First-principles data

Crystal  Case  Theory  Remark  Result
amorphous InGaZnO4 of low density (4.75 g/cm³)  O atom (bonded to 2 Ga and 1 Zn; 3.43 Å from the defect) at an O vacancy (charge 0; the missing O was bonded to 2 In, 1 Ga and 1 Zn; nearest metals Ga at 2.0 Å, Zn at 2.5 Å, In at 2.6 Å, In at 2.9 Å and Zn at 3.3 Å)  r2SCAN  not checked against measurements; a learned potential made the glass; with the core hole its sign may differ  initial-state O 1s binding-energy shift (relative to its element's mean in the defect-free film) 0.40 eV; initial-state O 1s binding-energy shift (relative to the same atom without the defect) -0.11 eV
OH-terminated α-cristobalite SiO2(101) bearing 4.9 single Si–OH groups per square nanometer  F atom (bonded to Si of the surface) of reacted ClF3 (split into ClF2HO (with OH from the slab, with no bond to the surface) and F (on Si)), θ = 0.61 nm⁻²  HSE06 ΔSCF on r²SCAN+rVV10 geometries  not checked against measurements; other products may be lower  core-level F 1s binding-energy shift (relative to F bonded to Cl in gaseous ClF3, the mean over its unlike such atoms) -0.61 eV